First-principles data

crystal; case; functional; remark; ¹¹⁵In quadrupolar coupling constant C_Q [MHz]
underdense amorphous InGaZnO4 of density 5.53 g/cm³; In atom (bonded to 5 O at 2.06 to 2.32 Å), pristine, quenched model 1; LAK on r²SCAN geometries; "such values missed their lab check, which had only other elements; a learned potential made the glass"; -295